DFT results

| formula | symmetry | case | method | result |
|---|---|---|---|---|
| Li6NCl3 | P-3m1 | - | PET-OMat-S (machine-learned potential) | bulk elastic modulus 38 GPa |
| CoSrO2Br | Cmcm | neutral Li at an interstitial site, periodic cell with 30 atoms | r²SCAN | electronic density of states near the Fermi level (within about 0.4 eV) 0.179 states/eV per atom; spin polarization near the Fermi level -92.71 %; net spin magnetisation per cell 11 μB; largest atomic spin magnetic moment 1.699 μB |